Calculated properties

| Crystal | Symmetry | Theory | Remark | Result |
|---|---|---|---|---|
| ordered PtGe₀.₃₇₅Si₀.₆₂₅ | Pm, No. 6 | SevenNet-l3i5 (machine-learned potential) | - | frequency of the lowest Γ-point optical mode (negative values denote imaginary frequencies) -30.01 1/cm |
| Sn₂Si₃Ge₄C | P3m1, No. 156 | DFT-PBE | doubtful: the k-mesh, or the interpolation on it, may be too coarse | electronic DOS g(EF) 0.258 states/eV per atom |